DFT results

formula & symmetry & theory & V/N [Å3/atom] \\
\hline
AgSnGaF$_{6}$ & P3, No. 143 & DFT-LDA & 12.0 \\
KBaSb & F$\bar{4}$3m, No. 216 & GGA-PBEsol & 44.8 \\